Calculated properties

## Ta6PdPt (space group Pm-3), +0.8% uniaxial strain along [111]
EAM (force field) results
energy difference ΔE with respect to the unstrained lattice: 0.332 meV/atom
longitudinal stress in uniaxial tension (+) or compression (−): 0.737 GPa